DFT results

We ran r²SCAN+rVV10 with HSE06 band edges on Bi2Te3(0001) on a Ba2Bi2O5(10-1) substrate and found that its valence offset (film less substrate) is -0.341 eV and its conduction offset (film less substrate) is -2.81 eV.
When the interface of InGaN (6.25% In) with AlGaN (56.25% Al), pseudomorphic on GaN(0001) is calculated with HSE06 + SOC (remark: this method failed a lab check: barrier for holes), the hole barrier from the first layer into the second is 0.429 eV.